Computed values

crystal	space group	system	functional	result	measured
S2 Ti1	-	atomically thin sheet	HSE06	ionisation energy 6.05 eV	-
Ni2GeAl	P4/mmm	-	WC	density of states within about 0.4 eV of the Fermi energy 0.385 states/eV per atom	-
Ba1 O6 Sr1 Ti2	P4/mmm, No. 123	1 + 1 superlattice	revPBE	calculated bandgap 1.80 eV	Ba0.5Sr0.5TiO3 (alloy, Pm-3m): optical gap 3.2 eV (film, spin-coated at 8000 rpm on Si(100), annealed 850 C, reflectance Tauc plot)
GeSe2	-	sheet, two layers, turned 180°, Se over a deeper Se	r2SCAN+D3(BJ)	E_vac − E_CBM 5.77 eV	-
Cd2 S2 Se1 Te1 Zn2	P-421m, No. 113	2 + 2 superlattice	Stillinger-Weber (force field)	Voigt–Reuss–Hill shear modulus 32.98 GPa; isotropic Young's modulus in the Voigt–Reuss–Hill (VRH) scheme 84.77 GPa; polycrystalline Poisson's ratio ν (Hill average) 0.285; longitudinal sound velocity vl (polycrystalline) 4.604 km/s; transverse sound velocity vt of the polycrystalline aggregate 2.523 km/s; Debye temperature (elastic) 286.1 K	-
In1 K2 O2 Se2 Tl1	Pmm2, No. 25	1 + 1 superlattice	GGA-PBEsol	formation energy from the elements -0.89 eV atom⁻¹	-
As2 Bi1 Br4 P1 Pd4	P1, No. 1	2 + 2 superlattice	GGA-PBE	average volume per atom 24.4 A^3/atom	-
Al1 In1 N4 Sc2	Pmma, No. 51	2 + 2 superlattice	GGA-PBEsol	average distance d_avg from Al to the 6 nearest atoms 2.182 Å	-